cubic Mn<sub>2</sub>RhGa (No. 216), neutral Ga antisite on the Mn site (next to 4 Mn and 4 Rh), 32-atom supercell / r²SCAN (remark: not the ground state) / electronic DOS in a window of about ±0.4 eV centered on the Fermi energy 0.446 states/eV per atom / spin polarisation near the Fermi level -13.58 % / total spin moment per cell 59.91 Bohr magnetons / largest atomic spin magnetic moment 3.839 Bohr magnetons
(100)-oriented tetragonal BaRuP surface (No. 129), t<sub>film</sub> = 6.0 Å / HSE / vacuum work function 2.90 eV
tetragonal Pt<sub>2</sub>CuAl<sub>2</sub> (No. 127), Fe substituting for Pt, substitution level 1/12 / SOGGA / electronic DOS in a window of about ±0.4 eV centered on the Fermi energy 0.287 states/eV per atom
triclinic CuTa<sub>2</sub>O<sub>6</sub> (No. 2) / SCAN0 / largest atomic spin magnetic moment 0.805 Bohr magnetons